near-interface Si dangling-bond defect (two Ge neighbors, one O neighbor) in HfO<sub>2</sub>/SiO<sub>2</sub>/strained Si<sub>0.75</sub>Ge<sub>0.25</sub>(001) (lattice-matched in plane to Si), 0.4 Å into the Si0.75Ge0.25 from interface 4, the lower (001) face of Si0.75Ge0.25 against SiO2, total charge -1, reaction: Si-H → H in one of that atom's back bonds / r²SCAN (remark: one path at one site in one model; the same calculation in HSE06 missed its lab check) / energy of the transition state relative to the neutral passivated site alone and an electron at the conduction edge of Si0.75Ge0.25: 2.28 eV